DFT results

compound & symmetry & theory & orientationally averaged effective hole mass (harmonic average) [m0] & max. Γ phonon freq. (computed cell) [cm-1] & ΔH_mix relative to Sc₂Se₃ (P21/m) and Sc₂S₃ (P21/m) [meV atom⁻¹] \\
\hline
Sc2SeS2 & Pm & DFT (r2SCAN) & 0.424 & 366.4 & 4.232 \\